DFT results

a-InGaZnO₄ (low density, 4.75 g/cc), In atom (bonded to 5 O; 3.58 Å from the defect) at an O vacancy (charge +2; the missing O was bonded to 1 In, 1 Ga and 1 Zn; nearest metals Zn at 2.3 Å, In at 3.3 Å, Ga at 3.3 Å and In at 3.6 Å) by LAK on r²SCAN geometries (remark: such values missed their lab check, which had only other elements; a learned potential made the glass) -> ¹¹⁵In C_Q 126 MHz